DFT results

Crystal & Space group & Case & Functional & Remark & Result & experiment \\
\hline
triclinic AuSeO3 & #2 & - & HSE & - & computed energy gap 2.17 eV & - \\
tetragonal MgAu2SiTe4 & #121 & - & r²SCAN+rVV10 & - & formation energy -0.22 eV/atom & - \\
monoclinic Zr2N2Te & #15 & - & HSE & - & computed energy gap 1.23 eV & - \\
cubic Zr5Os4 & #217 & - & r²SCAN & - & Wulff-shape surface energy Σγ_hkl A_hkl/ΣA_hkl 2.25 J/m^2; Wulff shape flatness 1; elongation of the equilibrium crystal habit 1; degree of sphericity of the equilibrium crystal habit 0.97; 5 nm particle formation energy -0.200 eV/atom & - \\
monoclinic ordered Hf0.5Zr0.5O2 & #12 & - & HSE & - & computed minimum vertical gap between the valence and conduction bands 6.02 eV & - \\
monoclinic Tb2C2Te & #15 & H(i) & r²SCAN & 4f moments left out & binding energy of a single interstitial H atom -0.28 eV; excess volume of the cell with one added H atom over the pristine cell 3.2 Å³; ΔM_tot of the cell on adding one H atom 0.00 μB & - \\
orthorhombic Ba2NiH4 & #62 & neutral V(Ba), Ba-rich conditions & r²SCAN+rVV10 & - & ΔEf 2.82 eV & - \\
hexagonal ordered Ga0.5Al0.5As & #186 & - & HSE06 with spin-orbit coupling where it matters, averaged at 300 K, over all directions & - & average effective mass of holes with the HSE06 hybrid functional 0.53 m0 & - \\
AgAlF6 & R-3 & - & r²SCAN+rVV10 & - & ρ 4.53 g/cm^3; signed distance to the hull of all other phases (positive above) 52 meV/atom; E_coh 4.02 eV/atom & - \\
orthorhombic Sr3BSbN2 & #62 & (001) surface plane & r²SCAN+rVV10 & perhaps lowered by a distortion & surface formation energy 0.79 J/m^2 & - \\
GeSi2O6 & C2 & - & r²SCAN+rVV10, averaged at 300 K & - & average effective mass of holes 6.09 m0 & - \\
cubic Li4Mn3WO8 & #212 & - & a learned potential, on a structure that the potential relaxed and DFT didn't & - & volume of the MLFF-optimized structure without DFT optimization 9.91 Å3/atom; formation energy from a machine-learning potential on its own relaxed structure without DFT relaxation -2.203 eV/atom; MLIP energy above competing phases (MLIP-relaxed structure, no DFT relaxation) 71 meV/atom & - \\
trigonal CdGeTeO6 & #149 & neutral V(O), O-rich conditions & r²SCAN & - & ΔEf 2.96 eV & - \\
orthorhombic CdAlSbTe & #31 & - & r²SCAN+rVV10 & - & volume per atom 31.6 Å3/atom & - \\
tetragonal Cd2GeSiP4 & #82 & - & HSE & - & computed minimum vertical gap between the valence and conduction bands 2.08 eV & - \\
monoclinic ZrMo2O6 & #14 & - & r²SCAN & - & ρ 6.04 g/cm^3; signed distance to the hull of all other phases (positive above) 40 meV/atom; E_coh 6.39 eV/atom; DOS at the Fermi level 0.14 per eV per atom & - \\
trigonal Na6SeS5 & #150 & - & HSE & - & computed energy gap 2.14 eV & - \\
Pb5Sn5Se9S & Pmc21 & - & vdW-DF3-opt2 & - & exfoliation energy (E_exf) 32.1 meV Å⁻² & - \\
hexagonal ZrN & #194 & - & GGA-PBEsol & - & formation energy -1.94 eV/atom & ZrN (Fm-3m): formation enthalpy = -87 kcal/mol (298 K) \\
tetragonal La15AgO24 & #87 & - & the study of doping limits (r²SCAN, against HSE06's band edges) & - & E_pin(p-type) − E_VBM 0.84 eV; n-type doping limit below the CBM 0.24 eV; doping limit (lesser of n-type and p-type) 0.24 eV & - \\
orthorhombic NaMg2BiTe & #62 & - & HSE06+D3 & - & net spin moment 0.00 Bohr magnetons per atom & - \\
tetragonal BaCaCuGaO3S & #129 & (001) surface plane & r²SCAN+rVV10 & - & ionization potential (semilocal DFT) 1.70 eV; semilocal EA 0.13 eV & - \\
rhombohedral LaLuO3 & #148 & - & HSE & - & volume per atom 16.1 Å3/atom & - \\
trigonal Rb2Sc6S9 & #162 & - & r²SCAN & - & volume per atom 23.4 Å3/atom & - \\
AlTi3N2 MAX phase & - & - & r²SCAN & - & ρ 4.64 g/cm^3; signed distance to the hull of all other phases (positive above) 15 meV/atom; E_coh 6.04 eV/atom; DOS at the Fermi level 0.50 per eV per atom & - \\
rhombohedral UScC2 & #166 & - & r²SCAN & - & net spin moment 0.00 Bohr magnetons per atom & - \\
Sr16Ca8NiTi23O72 & P4/mmm & - & r²SCAN & - & net spin moment 0.00 Bohr magnetons per atom & - \\
Li4Ba2Cu11 & P-3m1 & - & r²SCAN+rVV10 & - & ρ 5.04 g/cm^3; signed distance to the hull of all other phases (positive above) 26 meV/atom; E_coh 3.30 eV/atom; DOS at the Fermi level 0.40 per eV per atom & - \\
IrSiS & P21/c & - & r²SCAN, without spin-orbit coupling, at 300 K & - & DOS effective mass of electrons mde 2.52 m0; m*_DOS,h 1.07 m0 & - \\
PdCu5Au6 & P4/mmm & - & r²SCAN & - & modulus of elasticity in shear 28 GPa; Young's modulus E 79 GPa & - \\
orthorhombic In(SeO4)(OH) & #19 & - & HSE06+D3 & - & volume per atom 12.2 Å3/atom & - \\
MnInGaS4 & P3m1 & - & r²SCAN+U+rVV10 & - & formation energy -0.81 eV/atom & - \\